First-principles data

According to HSE06, the (001) surface of PtNiZn3 (space group C2/c) (8.6 Å film) has a density of states within about 0.2 eV of the Fermi level of 0.293 states/eV per atom. According to PBEsol, Ti₄CP₂N (space group P-3m1) has an energy of formation of -1.35 eV/atom. According to PBEsol+DMFT, titanium on the zirconium site in cubic FeZrF₆ (site fraction 1/4) has a largest lasting moment of a d shell in the paramagnet of 3.907 μB and a largest instantaneous moment of a d shell of 3.919 μB. According to r2SCAN, Sn₅GeN₈ (space group R-3m) has a bulk modulus of 192 GPa.